crystal	system	theory	remark	result
amorphous phase of In-Ga-Zn-O with 3:1:1 cation stoichiometry	O atom (bonded to 3 In and 1 Ga at 1.87 to 2.36 Å), defect-free quenched configuration #3	DFT (r2SCAN)	such values missed their lab check; a learned potential made the glass	oxygen-17 quadrupolar coupling C_Q 3.66 MHz; EFG asymmetry parameter η 0.64
InGaZnO₄ with an amorphous structure	O atom (bonded to 2 Ga and 1 Zn; 3.26 Å from the defect) at an O vacancy (charge 0; the missing O was bonded to 1 In and 2 Zn; nearest metals Zn at 1.9 Å, In at 1.9 Å, Zn at 2.3 Å, Ga at 2.8 Å and Ga at 3.0 Å)	HSE06 on r²SCAN geometries	such values missed their lab check; a learned potential made the glass	oxygen-17 quadrupolar coupling C_Q 6.41 MHz
amorphous indium zinc oxide with an atomic In:Zn ratio of 2:1	O atom (bonded to 3 In; to 4 In without the defect; 3.70 Å from the defect) at an O vacancy (charge +2; the missing O was bonded to 4 In; nearest metals In at 2.0 Å, In at 2.1 Å, In at 2.3 Å, In at 2.6 Å and In at 3.4 Å)	HSE06 on r²SCAN geometries	such values missed their lab check; a learned potential made the glass	oxygen-17 quadrupolar coupling C_Q 3.46 MHz
Ga₂O₃ with an amorphous structure	O atom (bonded to 3 Ga; 2.55 Å from the defect) at interstitial H (charge +1; as a hydroxyl; nearest metals Ga at 2.4 Å, Ga at 2.5 Å, Ga at 2.6 Å, Ga at 2.6 Å and Ga at 2.7 Å)	LAK on r²SCAN geometries	such values missed their lab check; a learned potential made the glass	oxygen-17 quadrupolar coupling C_Q 6.52 MHz
amorphous phase of In-Ga-Zn-O with 10:1:1 cation stoichiometry	O atom (bonded to 3 In; 2.63 Å from the defect) at an O vacancy holding one H (charge +1; as H on metal; the missing O was bonded to 4 In; nearest metals In at 2.2 Å, In at 2.2 Å, In at 2.5 Å, In at 3.1 Å and Zn at 3.4 Å)	HSE06 on r²SCAN geometries	such values missed their lab check; a learned potential made the glass	oxygen-17 quadrupolar coupling C_Q 4.68 MHz
amorphous In-Ga oxide (In:Ga = 1:5)	O atom (bonded to 3 Ga; 3.70 Å from the defect) at an O vacancy holding one H (charge -1; as H on metal; the missing O was bonded to 1 In and 2 Ga; nearest metals Ga at 1.9 Å, In at 2.0 Å, Ga at 2.4 Å, Ga at 3.4 Å and Ga at 3.6 Å)	HSE06 on r²SCAN geometries	such values missed their lab check; a learned potential made the glass; metals trap two of the electrons, and in HSE06 such forms are almost never as stable as charge +1	oxygen-17 quadrupolar coupling C_Q 6.05 MHz
amorphous phase of In-Ga-Zn-O with 3:2:1 cation stoichiometry	O atom (bonded to 2 In and 1 Ga; to 3 In and 1 Ga without the defect; 3.12 Å from the defect) at an O vacancy (charge 0; the missing O was bonded to 3 In and 1 Ga; nearest metals In at 1.4 Å, Ga at 2.1 Å, In at 2.3 Å, In at 2.6 Å and Zn at 3.3 Å)	HSE06 on r²SCAN geometries	such values missed their lab check; a learned potential made the glass; it may ionize in a larger cell	oxygen-17 quadrupolar coupling C_Q 3.38 MHz
amorphous phase of In-Ga-Zn-O with 5:1:6 cation stoichiometry	O atom (bonded to 2 In, 1 Ga and 1 Zn; 2.99 Å from the defect) at interstitial H (charge -1; as H on metal; nearest metals Zn at 1.7 Å, Zn at 1.7 Å, Ga at 2.8 Å, Zn at 3.0 Å and In at 3.1 Å)	HSE06 on r²SCAN geometries	such values missed their lab check; a learned potential made the glass; usually not the lowest form at this charge	oxygen-17 quadrupolar coupling C_Q 3.17 MHz